{"compound": "Al2SeS", "space_group": "R3m", "method": "PBE+D3(BJ)", "volumetric mass density [g/cm^3]": 2.992, "mean distance to the closest neighbouring atom [Å]": 2.382, "cell parameter a [Å]": 3.637, "c-axis length [Å]": 47.97, "average of the 4 shortest interatomic distances from the Al site [Å]": 2.428}
{"compound": "In₆SSe₅", "system": "ultrathin sheet, uniaxial strain ε_xx = +2%, x ∥ shortest lattice vector", "method": "PBE+D3(BJ)", "hole effective mass (harmonic mean over directions) [mₑ]": 7.688}
{"compound": "BiNbO₆Pb₂", "space_group": "#25", "system": "P = 6 GPa", "method": "r2SCAN+rVV10", "volume [A^3/atom]": 15.2}
{"compound": "FTl", "system": "ultrathin sheet", "method": "HSE06@PBE", "computed energy band gap [eV]": 4.53}
{"compound": "MoNb₃Ru₄", "space_group": "#47", "system": "P = 5 GPa", "method": "DFT (r2SCAN)", "cell parameter a [Å]": 2.957, "b [Å]": 5.968, "c-axis length [Å]": 6.930, "volumetric mass density [g/cm^3]": 10.58, "mean distance to the closest neighbouring atom [Å]": 2.690, "minimum first-shell coordination distance d_min of Mo [Å]": 2.655}
{"compound": "AlN₃ScY", "space_group": "#156", "method": "DFT-PBE", "remark": "without LO-TO splitting", "highest-frequency Γ mode without LO–TO splitting [cm-1]": 648}
{"compound": "Bi2Sb2STe5", "space_group": "C2/m", "method": "DFT (LDA)", "remark": "doubtful: it includes the strain energy of another functional's geometry", "ΔH_f [eV/atom]": -0.18}
{"compound": "BaO₃Sn", "space_group": "#155", "method": "DFT-PBE", "volumetric mass density [g/cm^3]": 6.113, "mean distance to the closest neighbouring atom [Å]": 2.216, "cell parameter a [Å]": 6.224, "c-axis length [Å]": 14.77, "average of the 6 shortest interatomic distances from the Ba site [Å]": 2.735, "observed": "BaO3Sn (Pm-3m): density = 7.24 g/cm³"}